First-principles data

[TASK on r2SCAN geometries] ZnO (P63mc) with Mn on 6.25% of the Zn sites (2.6×10²¹ cm⁻³), periodic array of neutral dopants, at the undoped r2SCAN lattice, no spin-orbit coupling (remark: not checked against measurements): dopant scattering potential for electrons (rms matrix element times cell volume, between states 0.60 Å⁻¹ apart and 1.05 eV from the band edge) = 29 eV Å³
[LAK on r2SCAN geometries] cubic SrTiO3 (Pm-3m) doped with W on 12.5% of the Ti sites (2.1×10²¹ cm⁻³), without spin-orbit coupling, periodic arrangement of neutral dopant atoms, undoped bulk r2SCAN cell dimensions (remark: not checked against measurements): dopant scattering potential for electrons (rms matrix element times cell volume, between states 0.80 Å⁻¹ apart and 0.09 eV from the band edge) = 86 eV Å³